Formula; Symmetry; System; Functional; Degree of spin polarisation around E_F [%]; Largest local magnetic moment (spin contribution) [Bohr magnetons]
K3NiO2; P42/mnm, #136; (110) in-plane biaxial strain of -1%; r2SCAN meta-GGA; -100; 0.790
NbRhCo4; F-43m, #216; spin-parallel state; DFT (PBEsol); -61.68; 1.354